Task: estimate the PBEsol+SOC result for the (100) surface of orthorhombic Mo1 O4 Zr1 [Cmmm] (6.7 Å film).
Answer: computed E_gap 0.00 eV